According to r2SCAN+rVV10, PuTlRb2Se4 in P2/m, no. 10 has an electrons per atom (filled shells, Rb 4p) of 6.0, a band centre from the Fermi level (filled shells, Rb 4p) of -11.35 eV, an electrons per atom (filled shells, Tl 6s) of 1.4, a band centre from the Fermi level (filled shells, Tl 6s) of -5.58 eV, an electrons per atom (filled shells, Tl 6p) of 1.3 and an electrons per atom (filled shells, Pu 6d) of 2.2. At the r2SCAN level, Ga2FeHf6 in P-62m, no. 189 shows an electrons per atom (filled shells, Ga 4p) of 2.5 and a band centre from the Fermi level (filled shells, Ga 4p) of -2.32 eV. At the r2SCAN level, Sc4CPSe2 in P2/m shows an electrons per atom (filled shells, Sc 3d) of 1.8, a band centre from the Fermi level (filled shells, Sc 3d) of -3.26 eV, an electrons per atom (filled shells, C 2p) of 3.5, a band centre from the Fermi level (filled shells, C 2p) of -2.37 eV, an electrons per atom (filled shells, P 3p) of 4.1 and a band centre from the Fermi level (filled shells, P 3p) of -3.42 eV. At the r2SCAN level, Ba2As6O11 in P-1, no. 2 shows an electrons per atom (filled shells, O 2p) of 5.0 and a band centre from the valence band top (filled shells, O 2p) of -3.06 eV. At the r2SCAN level, YbAgO2 in R-3m shows an electrons per atom (filled shells, O 2p) of 5.0 and a band centre from the valence band top (filled shells, O 2p) of -3.03 eV. At the r2SCAN+rVV10 level, C20H32CoN6O12 in P-1, no. 2 shows an electrons per atom (filled shells, C 2p) of 2.6, a band centre from the valence band top (filled shells, C 2p) of -5.96 eV, an electrons per atom (filled shells, O 2p) of 4.7 and a band centre from the valence band top (filled shells, O 2p) of -4.78 eV. According to r2SCAN+rVV10, NpPa2Rb2Se6 in C2/m, no. 12 has an electrons per atom (filled shells, Rb 4p) of 6.0, a band centre from the valence band top (filled shells, Rb 4p) of -12.50 eV, an electrons per atom (filled shells, Pa 6d) of 2.3, an electrons per atom (filled shells, Pa 5f) of 1.9, a band centre from the valence band top (filled shells, Pa 5f) of -1.01 eV and an electrons per atom (filled shells, Np 6d) of 1.9. At the r2SCAN level, PtFe4W in F-43m, no. 216 shows an electrons per atom (filled shells, W 5d) of 5.0, a band centre from the Fermi level (filled shells, W 5d) of -2.99 eV, an electrons per atom (filled shells, Fe 3d) of 6.8, a band centre from the Fermi level (filled shells, Fe 3d) of -2.71 eV, an electrons per atom (filled shells, Pt 5d) of 8.9 and a band centre from the Fermi level (filled shells, Pt 5d) of -4.02 eV. According to r2SCAN+U+rVV10, Ti2KCl6 in C2/m, no. 12 has an electrons per atom (filled shells, K 3p) of 6.0, a band centre from the valence band top (filled shells, K 3p) of -13.78 eV, an electrons per atom (filled shells, Ti 3d) of 2.5, a band centre from the valence band top (filled shells, Ti 3d) of -2.42 eV, an electrons per atom (filled shells, Cl 3p) of 5.5 and a band centre from the valence band top (filled shells, Cl 3p) of -4.18 eV. At the r2SCAN level, Ga3NiTa2 in P63/mmc, no. 194 shows an electrons per atom (filled shells, Ga 4p) of 2.4 and a band centre from the Fermi level (filled shells, Ga 4p) of -4.48 eV. According to r2SCAN, AuRh2La4 in I-42d, no. 122 has an electrons per atom (filled shells, La 5d) of 2.1, a band centre from the Fermi level (filled shells, La 5d) of -2.07 eV, an electrons per atom (filled shells, La 4f) of 0.2, a band centre from the Fermi level (filled shells, La 4f) of -2.03 eV, an electrons per atom (filled shells, Rh 4d) of 8.3 and a band centre from the Fermi level (filled shells, Rh 4d) of -2.57 eV. According to r2SCAN, Bi2PdIrO8 in P2/m has an electrons per atom (filled shells, Ir 5d) of 6.4, a band centre from the Fermi level (filled shells, Ir 5d) of -4.34 eV, an electrons per atom (filled shells, O 2p) of 4.9 and a band centre from the Fermi level (filled shells, O 2p) of -3.88 eV. At the r2SCAN+rVV10 level, C18H18N6O12 in P-1 shows an electrons per atom (filled shells, C 2p) of 2.6, a band centre from the valence band top (filled shells, C 2p) of -4.76 eV, an electrons per atom (filled shells, H 1s) of 0.6, a band centre from the valence band top (filled shells, H 1s) of -5.48 eV, an electrons per atom (filled shells, O 2p) of 4.5 and a band centre from the valence band top (filled shells, O 2p) of -2.94 eV. At the r2SCAN level, Mo6ZrAl2Cs2O24 in P-1, no. 2 shows an electrons per atom (filled shells, Cs 5p) of 6.0, a band centre from the valence band top (filled shells, Cs 5p) of -5.52 eV, an electrons per atom (filled shells, Al 3p) of 0.6, a band centre from the valence band top (filled shells, Al 3p) of -4.20 eV, an electrons per atom (filled shells, Zr 4d) of 1.7 and a band centre from the valence band top (filled shells, Zr 4d) of -3.18 eV. At the r2SCAN+rVV10 level, Ba4OCl6 in P63mc, no. 186 shows an electrons per atom (filled shells, Ba 5p) of 6.0, a band centre from the valence band top (filled shells, Ba 5p) of -10.84 eV, an electrons per atom (filled shells, O 2p) of 5.5, a band centre from the valence band top (filled shells, O 2p) of -0.14 eV, an electrons per atom (filled shells, Cl 3p) of 5.8 and a band centre from the valence band top (filled shells, Cl 3p) of -1.97 eV. According to r2SCAN+rVV10, C16H17NO5S in P-1, no. 2 has an electrons per atom (filled shells, N 2p) of 3.4, a band centre from the valence band top (filled shells, N 2p) of -3.25 eV, an electrons per atom (filled shells, S 3p) of 2.7 and a band centre from the valence band top (filled shells, S 3p) of -4.99 eV. At the r2SCAN+rVV10 level, C12H12Cl4Cu2N6 in C2/c, no. 15 shows an electrons per atom (filled shells, H 1s) of 0.6, a band centre from the valence band top (filled shells, H 1s) of -6.85 eV, an electrons per atom (filled shells, Cl 3p) of 5.6 and a band centre from the valence band top (filled shells, Cl 3p) of -2.01 eV. At the r2SCAN+rVV10 level, C15H26Br2N2Zn in P1 shows an electrons per atom (filled shells, N 2p) of 3.5, a band centre from the valence band top (filled shells, N 2p) of -4.70 eV, an electrons per atom (filled shells, H 1s) of 0.7, a band centre from the valence band top (filled shells, H 1s) of -4.81 eV, an electrons per atom (filled shells, Zn 3d) of 10 and a band centre from the valence band top (filled shells, Zn 3d) of -5.16 eV. According to r2SCAN, NiY6Se3S2 in C2/m, no. 12 has an electrons per atom (filled shells, Y 4d) of 2.1, an electrons per atom (filled shells, Ni 3d) of 8.8, a band centre from the Fermi level (filled shells, Ni 3d) of -2.13 eV, an electrons per atom (filled shells, Se 4p) of 4.7, a band centre from the Fermi level (filled shells, Se 4p) of -4.62 eV and an electrons per atom (filled shells, S 3p) of 4.7. At the r2SCAN level, CuAu6Zn2 in C2/m shows an electrons per atom (filled shells, Cu 3d) of 9.8, a band centre from the Fermi level (filled shells, Cu 3d) of -2.56 eV, an electrons per atom (filled shells, Au 5d) of 9.8, a band centre from the Fermi level (filled shells, Au 5d) of -4.78 eV, an electrons per atom (filled shells, Zn 3d) of 10 and a band centre from the Fermi level (filled shells, Zn 3d) of -7.77 eV. According to r2SCAN, α-Al2Ca3N4 has an electrons per atom (filled shells, Al 3p) of 1.0, a band centre from the valence band top (filled shells, Al 3p) of -2.76 eV, an electrons per atom (filled shells, N 2p) of 4.7 and a band centre from the valence band top (filled shells, N 2p) of -1.61 eV. At the r2SCAN+rVV10 level, Bi2Te3 in P-3m1, no. 164 shows an electrons per atom (filled shells, Bi 6s) of 2.0, a band centre from the valence band top (filled shells, Bi 6s) of -10.80 eV, an electrons per atom (filled shells, Bi 6p) of 2.6, an electrons per atom (filled shells, Te 5s) of 1.9, a band centre from the valence band top (filled shells, Te 5s) of -10.67 eV and an electrons per atom (filled shells, Te 5p) of 4.3. According to r2SCAN, Pd2LaSi in Cmcm, no. 63 has an electrons per atom (filled shells, Si 3p) of 2.8 and a band centre from the Fermi level (filled shells, Si 3p) of -3.48 eV. At the r2SCAN level, YNi2GaSi in P4/nmm shows an electrons per atom (filled shells, Ga 4p) of 2.4, a band centre from the Fermi level (filled shells, Ga 4p) of -3.22 eV, an electrons per atom (filled shells, Si 3p) of 3.1 and a band centre from the Fermi level (filled shells, Si 3p) of -3.48 eV. At the r2SCAN+U level, V3NiZn2O8 in C2, no. 5 shows an electrons per atom (filled shells, O 2p) of 5.1 and a band centre from the valence band top (filled shells, O 2p) of -4.52 eV. According to r2SCAN, Rh2PtNa2Se6 in C2/m, no. 12 has an electrons per atom (filled shells, Pt 5d) of 8.4, a band centre from the valence band top (filled shells, Pt 5d) of -3.69 eV, an electrons per atom (filled shells, Rh 4d) of 7.9, a band centre from the valence band top (filled shells, Rh 4d) of -2.13 eV, an electrons per atom (filled shells, Se 4p) of 4.5 and a band centre from the valence band top (filled shells, Se 4p) of -2.94 eV. According to r2SCAN+rVV10, Sr2BaGeO in P4/mmm, no. 123 has an electrons per atom (filled shells, Ba 5p) of 5.9, a band centre from the Fermi level (filled shells, Ba 5p) of -13.90 eV, an electrons per atom (filled shells, Ge 4s) of 1.7, a band centre from the Fermi level (filled shells, Ge 4s) of -7.46 eV, an electrons per atom (filled shells, Ge 4p) of 4.3 and a band centre from the Fermi level (filled shells, Ge 4p) of -1.32 eV. At the r2SCAN+U level, Mn3Mg2O7 in P-1, no. 2 shows an electrons per atom (filled shells, Mn 3d) of 4.9, a band centre from the valence band top (filled shells, Mn 3d) of -4.34 eV, an electrons per atom (filled shells, O 2p) of 5.2 and a band centre from the valence band top (filled shells, O 2p) of -3.96 eV. According to r2SCAN+rVV10, AgPSe3 in P21/c has an electrons per atom (filled shells, Ag 4d) of 9.7, a band centre from the Fermi level (filled shells, Ag 4d) of -3.95 eV, an electrons per atom (filled shells, P 3p) of 3.1, an electrons per atom (filled shells, Se 4p) of 4.4 and a band centre from the Fermi level (filled shells, Se 4p) of -2.72 eV. At the r2SCAN level, Pt4CaSi2 in P42/mnm, no. 136 shows an electrons per atom (filled shells, Pt 5d) of 9.1, a band centre from the Fermi level (filled shells, Pt 5d) of -4.00 eV, an electrons per atom (filled shells, Si 3p) of 2.9 and a band centre from the Fermi level (filled shells, Si 3p) of -4.82 eV. According to r2SCAN, Bi2GaNi7As2 in I4/mmm, no. 139 has an electrons per atom (filled shells, Bi 6s) of 1.8, a band centre from the Fermi level (filled shells, Bi 6s) of -11.19 eV, an electrons per atom (filled shells, Bi 6p) of 3.2, a band centre from the Fermi level (filled shells, Bi 6p) of -3.52 eV, an electrons per atom (filled shells, As 4s) of 1.7 and a band centre from the Fermi level (filled shells, As 4s) of -11.51 eV. At the r2SCAN level, Al2Fe3V in Cmmm, no. 65 shows an electrons per atom (filled shells, V 3d) of 3.9, a band centre from the Fermi level (filled shells, V 3d) of -2.22 eV, an electrons per atom (filled shells, Fe 3d) of 7.0, a band centre from the Fermi level (filled shells, Fe 3d) of -2.04 eV, an electrons per atom (filled shells, Al 3p) of 2.5 and a band centre from the Fermi level (filled shells, Al 3p) of -3.79 eV.